DFT results

Calculations on Mg2CdZn2S5 in I-4m2 (+3% biaxial strain in the (001) plane) with LDA yield a calculated direct gap E_g,dir of 1.879 eV.
With LDA, we obtain for trigonal Ge₂SSe₃ in P3̄m1 an average DOS within approximately ±0.4 eV of the Fermi level of 0.333 states/eV per atom.